DFT results

Within DD-RSH-CAM, as a correction to r2SCAN+rVV10, the (001) surface of HgZn11Ga4S16Cl4 (space group P-4) is found to have a DD-RSH-CAM ionization potential of 9.27 eV and an electron affinity χ calculated with DD-RSH-CAM of 5.82 eV.

Within a learned potential, on a structure that the potential relaxed and DFT didn't, GaTa9CsTe4 (space group P4/mmm, No. 123) is found to have a volume of the MLFF-optimized structure without DFT optimization of 23.56 Å³ per atom, a MLIP formation energy (MLIP-relaxed structure, no DFT relaxation) of -0.249 eV/atom and a machine-learned force field energy above the hull of competing phases (MLFF-optimised geometry, not optimised by DFT) of 142 meV per atom.

An interstitial H atom in TbThPd (space group P4$_2$/mcm, tetragonal) was studied in DFT-r2SCAN (remark: 4f moments left out), where its binding energy E$_b$ of one inserted H atom equals 0.90 eV, its excess volume of the cell with one added H atom over the pristine cell equals 2.3 Å^3 and its change in total magnetization of the cell upon insertion of one H atom equals -1.2 μ_B.

CoTi$_2$Ta$_3$O$_{12}$ (space group Cmmm, orthorhombic) was studied in DFT-r2SCAN, where its maximum local magnetic moment equals 2.47 μ_B, its saturation magnetization equals 0.12 T, its magnitude of the spin polarisation of the Fermi-level density of states equals 96 % and its ferromagnetic stabilization energy relative to the lowest competing magnetic order equals 24 meV per magnetic atom.

LaAs2 (space group P21/c) (elements: metals) was studied in DFT-PBEsol, where its formation energy of the most stable exchange antisite pair equals 2.62 eV.

Within DFT-r2SCAN, the PbSn$_2$O$_6$(110) surface (space group P4$_2$/mnm, tetragonal) is found to have an ionization potential of 7.5 eV.

In the lab, MgF2 (P42/mnm) shows a band gap of 12.2 eV. MgF2 (space group Pnma) was studied in DFT-HSE06, where its computed band gap equals 9.3 eV.

half-Heusler NbIrSn was studied in DFT-r2SCAN, where its ΔH$_f$ equals -0.7 eV/atom.

Within r2SCAN+rVV10, the MgZn$_2$SnPN$_5$(101) surface (space group P2$_1$, monoclinic) (remark: may be polar) is found to have a surface formation energy of 1.8 J/m^2.

Within DFT-r2SCAN, TiNi$_6$Si (space group P4/mmm, tetragonal) is found to have a crystal density of 8.16 g/cm^3, an atomization energy per atom of 5.10 eV/atom and an electronic density of states at the Fermi level N(E$_F$) of 0.312 per eV per atom.

When CaHfO3 (Pnma) is measured, the formation enthalpy is -433 kcal/mol (298 K). Within r2SCAN+rVV10, orthorhombic CaHfO3 (space group Pnma) is found to have a ΔH$_f$ of -3.7 eV/atom.

Within DFT-r2SCAN, SnB$_3$O$_6$ (space group R3, rhombohedral) is found to have a ΔH$_f$ of -2.3 eV/atom.

the RbNbS$_2$(0001) surface (space group P6$_3$/mmc, hexagonal) was studied in DFT-r2SCAN (remark: may be polar), where its surface formation energy equals 1.2 J/m^2.

TlNi$_2$GeO$_3$(AsO$_4$) (space group P$\bar{3}$, trigonal) was studied in r2SCAN+U+rVV10, where its crystal density equals 6.30 g/cm^3 and its formation energy ΔE$_{cp}$ relative to the most competing phases equals 30 meV per atom.

the BaSe$_2$(110) surface (space group Pa$\bar{3}$, cubic) was studied in r2SCAN+rVV10, where its surface formation energy equals 0.5 J/m^2.

the Pd$_6$GaSb(113) surface (space group P4/mmm, tetragonal) was studied in DFT-r2SCAN, where its work function Φ equals 4.7 eV.